First-principles data

We ran r2SCAN+rVV10 on monoclinic ZrO₂ (P21/c) alloyed with Ca and W at 6.25% and 6.25% of the metal sites, respectively (σ = 0, single SQS configuration, Zr₂₈Ca₂W₂O₆₄) and found that its average Bader charge per Ca atom is 1.57 e.